First-principles data

PdPtTeO6 (space group P-31c), at 300 K; r²SCAN; cubic anharmonicity of the forces at classical thermal amplitudes as a percentage of the harmonic term 13; four-phonon scattering as a percentage of all scattering of heat-carrying phonons 3; percentage contribution of tunneling to thermal conductivity 1